Simulation summary

[r2SCAN ΔSCF on r2SCAN+rVV10 geometries] bare Mo(110) surface, surface Mo atom (bonded to 10 Mo, and to Cl and Hf of the adsorbate; 0.1 Å above the adsorbate-free surface's top heavy atom; one of 4 alike) beside intact adsorbed HfCl4, adsorbed at a surface density of 0.89 × 10¹⁴ per cm² (remark: its lab check passed, but had no case like this): core-level Mo 3d5/2 binding energy (from the Fermi level, calibrated to one measured line) = 227.76 eV, core-level Mo 3d5/2 binding-energy shift (relative to the substrate's own line) = -0.13 eV, initial-state part of the Mo 3d5/2 shift (relative to the substrate's own line) = -0.06 eV, final-state (screening) part of the Mo 3d5/2 shift (relative to the substrate's own line) = -0.07 eV